DFT results

r2SCAN run on Ga₃Rh₂Sr (P6/mmm) finished: 4d-projected local density of states at the Fermi level per eV per strontium atom = 0.45, 4d-projected local density of states at the Fermi level per eV per rhodium atom = 0.60, 4s-projected local density of states at the Fermi level per eV per gallium atom = 0.022, 4p-projected local density of states at the Fermi level per eV per gallium atom = 0.41
r2SCAN+rVV10 run on RhPt₂Te₆ (P-31m) finished: ΔEf = -0.46 eV per atom
r2SCAN run on Ga₂PtIrFe₂Ti₂ (P-4m2) finished: mean Bader charge on titanium atoms = 1.45 e, mean Bader charge on iron atoms = -0.12 e, mean Bader charge on iridium atoms = -1.68 e, mean Bader charge on platinum atoms = -1.62 e, mean Bader charge on gallium atoms = 0.32 e
r2SCAN run on VCrMnSe₄ (Cm) finished: ΔEf = -0.88 eV per atom